Calculated properties

r2SCAN gives Ta4NbB6 [Cmmm, #65] a ratio of the second-greatest to the greatest of the three principal plasma energies of 0.96, a share of sunlight that a flat surface absorbs of 40 %, a transmittance of daylight through a film 10 nm thick of 24 %, a plasmonic quality −ε1/ε2 at 633 nm of 0.07, a reflectance at 633 nm of 56 % and a contrast of the reflectance between polarisations at 633 nm of 5 points.
r2SCAN predicts that ScPtSn [P-62c, #190] has a ratio of the second-greatest to the greatest of the three principal plasma energies of 0.49, a share of sunlight that a flat surface absorbs of 47 %, a transmittance of daylight through a film 10 nm thick of 19 %, a plasmonic quality −ε1/ε2 at 633 nm of 0.00, a reflectance at 633 nm of 52 % and a contrast of the reflectance between polarisations at 633 nm of 1 points.
r2SCAN gives TaNb2Au [P42/mmc, #131] a ratio of the second-greatest to the greatest of the three principal plasma energies of 0.99, a share of sunlight that a flat surface absorbs of 33 %, a transmittance of daylight through a film 10 nm thick of 14 %, a plasmonic quality −ε1/ε2 at 633 nm of 0.21, a reflectance at 633 nm of 64 % and a contrast of the reflectance between polarisations at 633 nm of 3 points.
r2SCAN gives TbCu6Al6 [Immm, #71] a ratio of the second-greatest to the greatest of the three principal plasma energies of 0.79, a share of sunlight that a flat surface absorbs of 37 %, a transmittance of daylight through a film 10 nm thick of 21 %, a plasmonic quality −ε1/ε2 at 633 nm of 0.01, a reflectance at 633 nm of 56 % and a contrast of the reflectance between polarisations at 633 nm of 9 points.
r2SCAN predicts that Sr4NiZn3 [Pmm2, #25] has a ratio of the second-greatest to the greatest of the three principal plasma energies of 0.75, a share of sunlight that a flat surface absorbs of 34 %, a transmittance of daylight through a film 200 nm thick of 0.00 %, a plasmonic quality −ε1/ε2 at 555 nm of 0.85, a reflectance at 555 nm of 61 % and a contrast of the reflectance between polarisations at 555 nm of 21 points.
r2SCAN+rVV10 predicts that BiIn4Te3 [I4/mmm, #139] has a ratio of the second-greatest to the greatest of the three principal plasma energies of 1, a share of sunlight that a flat surface absorbs of 40 %, a transmittance of daylight through a film 200 nm thick of 0.00 %, a plasmonic quality −ε1/ε2 at 555 nm of 0.00, a reflectance at 555 nm of 52 % and a contrast of the reflectance between polarisations at 555 nm of 1 points.
r2SCAN predicts that Nb6GaC4 [P63/mmc, #194] has a ratio of the second-greatest to the greatest of the three principal plasma energies of 0.98, a share of sunlight that a flat surface absorbs of 41 %, a transmittance of daylight through a film 10 nm thick of 18 %, a plasmonic quality −ε1/ε2 at 633 nm of 0.00, a reflectance at 633 nm of 55 % and a contrast of the reflectance between polarisations at 633 nm of 2 points.
r2SCAN predicts that Zr2CN [R-3m] has a ratio of the second-greatest to the greatest of the three principal plasma energies of 1, a share of sunlight that a flat surface absorbs of 41 %, a transmittance of daylight through a film 10 nm thick of 72 %, a plasmonic quality −ε1/ε2 at 633 nm of 0.49, a reflectance at 633 nm of 40 % and a contrast of the reflectance between polarisations at 633 nm of 5 points.
r2SCAN gives stannite-type Cu2HgSnTe4 (remark: only rough, in a semimetal) a ratio of the second-greatest to the greatest of the three principal plasma energies of 1.
r2SCAN gives Fe5SiB2 [I4/mcm, #140] a ratio of the second-greatest to the greatest of the three principal plasma energies of 0.92, a share of sunlight that a flat surface absorbs of 42 %, a transmittance of daylight through a film 10 nm thick of 26 %, a plasmonic quality −ε1/ε2 at 633 nm of 0.07, a reflectance at 633 nm of 54 % and a contrast of the reflectance between polarisations at 633 nm of 1 points.
r2SCAN predicts that Mn3Co4Ge6 [Cmm2, #35] has a ratio of the second-greatest to the greatest of the three principal plasma energies of 0.52, a share of sunlight that a flat surface absorbs of 45 %, a transmittance of daylight through a film 200 nm thick of 0.00 %, a plasmonic quality −ε1/ε2 at 555 nm of 0.00, a reflectance at 555 nm of 50 % and a contrast of the reflectance between polarisations at 555 nm of 13 points.
r2SCAN predicts that La3BiTe2 [P-3m1, #164] has a ratio of the second-greatest to the greatest of the three principal plasma energies of 1, a share of sunlight that a flat surface absorbs of 61 %, a transmittance of daylight through a film 10 nm thick of 55 %, a plasmonic quality −ε1/ε2 at 633 nm of 0.00, a reflectance at 633 nm of 28 % and a contrast of the reflectance between polarisations at 633 nm of 5 points.
r2SCAN predicts that Ni7ZnAs2 [I4/mmm, #139] has a ratio of the second-greatest to the greatest of the three principal plasma energies of 0.83, a share of sunlight that a flat surface absorbs of 36 %, a transmittance of daylight through a film 10 nm thick of 27 %, a plasmonic quality −ε1/ε2 at 350 nm of 0.23, a reflectance at 350 nm of 47 % and a contrast of the reflectance between polarisations at 350 nm of 0 points.
r2SCAN gives ScHfN [P-6m2, #187] a ratio of the second-greatest to the greatest of the three principal plasma energies of 1, a share of sunlight that a flat surface absorbs of 48 %, a transmittance of daylight through a film 10 nm thick of 33 %, a plasmonic quality −ε1/ε2 at 633 nm of 0.04, a reflectance at 633 nm of 52 % and a contrast of the reflectance between polarisations at 633 nm of 22 points.
r2SCAN predicts that B2 NiIn has a ratio of the second-greatest to the greatest of the three principal plasma energies of 1, a share of sunlight that a flat surface absorbs of 42 %, a transmittance of daylight through a film 200 nm thick of 0.00 %, a plasmonic quality −ε1/ε2 at 555 nm of 0.01, a reflectance at 555 nm of 48 % and a contrast of the reflectance between polarisations at 555 nm of 0 points.
r2SCAN predicts that Hg2SnSiAs4 [I-4, #82] (remark: only rough, in a semimetal) has a ratio of the second-greatest to the greatest of the three principal plasma energies of 0.75.